DFT results

Q: What does r2SCAN give for lanthanum cobalt indium germanide (La$_3$CoIn$_3$Ge$_2$) (space group P$\bar{6}$2m, no. 189)?
A: The lanthanum 5d occupation number per atom is 2.2, the band center ε_5d − E$_F$ of occupied La states is -2.25 eV, the lanthanum 4f occupation number per atom is 0.2, the band center ε_4f − E$_F$ of occupied La states is -1.61 eV, the cobalt 3d occupation number per atom is 7.8 and the band center ε_3d − E$_F$ of occupied Co states is -1.85 eV.

Task: estimate the r2SCAN+U result for MnSnGeO5 (space group C2/c).
Answer: germanium 4s occupation number per atom 0.5, occupied Ge 4s band centre relative to the VBM -7.75 eV, germanium 4p occupation number per atom 1.0, occupied Ge 4p band centre relative to the VBM -4.73 eV, oxygen 2p occupation number per atom 5.1 and occupied O 2p band centre relative to the VBM -3.04 eV

Q: What does r2SCAN give for YScMg3 (space group P-1)?
A: The yttrium 4d occupation number per atom is 2.7, the band center ε_4d − E$_F$ of occupied Y states is -1.14 eV, the scandium 3d occupation number per atom is 2.1 and the band center ε_3d − E$_F$ of occupied Sc states is -0.91 eV.

Q: What does r2SCAN give for the Rh-Ir-Zn compound Rh$_6$Ir$_2$Zn (space group C2/m, no. 12)?
A: The rhodium 4d occupation number per atom is 8.2, the band center ε_4d − E$_F$ of occupied Rh states is -3.10 eV, the iridium 5d occupation number per atom is 7.9, the band center ε_5d − E$_F$ of occupied Ir states is -3.52 eV, the zinc 3d occupation number per atom is 10 and the band center ε_3d − E$_F$ of occupied Zn states is -7.33 eV.

Task: estimate the r2SCAN result for pseudowollastonite (CaSiO$_3$) (space group C2/c, no. 15).
Answer: silicon 3p occupation number per atom 0.9, occupied Si 3p band centre relative to the VBM -3.92 eV, oxygen 2p occupation number per atom 5.2 and occupied O 2p band centre relative to the VBM -2.19 eV

Task: estimate the r2SCAN+U+rVV10 result for rubidium barium chromium chloride (RbBa$_2$Cr$_2$Cl$_{11}$) (space group I4/mmm, no. 139).
Answer: chlorine 3p occupation number per atom 5.6 and occupied Cl 3p band centre relative to the VBM -1.66 eV

Task: estimate the r2SCAN result for Ta4W3Cr (space group P4/mmm).
Answer: tantalum 5d occupation number per atom 4.0, band center ε_5d − E$_F$ of occupied Ta states -2.14 eV, tungsten 5d occupation number per atom 5.0, band center ε_5d − E$_F$ of occupied W states -2.08 eV, chromium 3d occupation number per atom 5.2 and band center ε_3d − E$_F$ of occupied Cr states -1.44 eV

Task: estimate the r2SCAN result for Pt5InP (space group P4/mmm).
Answer: platinum 5d occupation number per atom 9.0, band center ε_5d − E$_F$ of occupied Pt states -3.65 eV, indium 5s occupation number per atom 1.1, band center ε_5s − E$_F$ of occupied In states -7.01 eV, indium 5p occupation number per atom 2.1 and band center ε_5p − E$_F$ of occupied In states -4.92 eV